We ran MACE-MPA-0 (machine-learned potential) on TaNbMo2Co8 (P3m1) (+1% uniaxial strain along [1-100]) and found that its V/N is 13 Å3/atom.